At the HSE06 level, a (001) slab of Cu2HfSSe2 (C2/m) (slab thickness = 13.3 Å) shows an electron affinity χ of 3.55 eV.

According to HISS+SOC, a (100) slab of CaGa2SiN4 (I-42m) (slab thickness = 9.8 Å) has an electron affinity χ of 4.39 eV.

At the PBEsol level, a (110) slab of post-perovskite NaCoF3 (slab thickness = 8.5 Å) (remark: doubtful: the cell isn't fully relaxed) shows an electron affinity χ of 4.42 eV.

According to TPSS, a two-dimensional structure of WMoS3Se (remark: doubtful) has an electron affinity χ of 4.15 eV.

At the r2SCAN+D3(BJ) level, a two-dimensional structure of VPt3S4Se4 (Pm) (layer number N = 1) (remark: doubtful) shows an electron affinity χ of 5.27 eV.

According to r2SCAN, a (100) slab of Hg2ZnTe3 (I-4m2) (slab thickness = 4.5 Å) has an electron affinity χ of 3.56 eV.

According to PBEsol+D3, a (100) film of Cd2HgTe3 (about 14 Å thick ({11-20} on the underlying hexagonal axes), with S for the outermost Te) has an electron affinity χ of 4.43 eV.

At the HSE06 level, a (010) slab of wolframite-type gallium tantalate (slab thickness = 11.2 Å) shows an electron affinity χ of 3.75 eV.

According to r2SCAN+rVV10, the (010) surface of Y2CrMnO6 (P21/c) (5.6 Å film) (remark: not the ground state) has an electron affinity χ of 3.51 eV.

At the MS0 level, a film, in (010) orientation, of dicopper tin trisulfide (Cu2SnS3) (thickness ≈ 11 Å, indices referred to the ordered cell, Se substituted for the outermost S) shows an electron affinity χ of 4.39 eV.

At the r2SCAN level, a (010) slab of K3F2Br (Immm) (slab thickness = 13.1 Å) shows an electron affinity χ of 0.77 eV.

At the PBEsol level, the (110) surface of YTaO4 (I41md) (12.2 Å film) shows an electron affinity χ of 3.54 eV.

According to PBEsol, the (11-20) surface of Ge3Si2C (P3m1) (3.7 Å film) has an electron affinity χ of 4.32 eV.

At the WC level, a (010) slab of YAsSe (Pnma) (slab thickness = 3.9 Å) shows an electron affinity χ of 4.97 eV.

At the r2SCAN level, a two-dimensional structure of Mn2GeI6 (P-31m) (layer number N = 1) (remark: not the ground state) shows an electron affinity χ of 3.46 eV.

According to HSE06, a (001) slab of orthorhombic strontium stannate (Pnma) (slab thickness = 8.6 Å) has an electron affinity χ of 4.07 eV.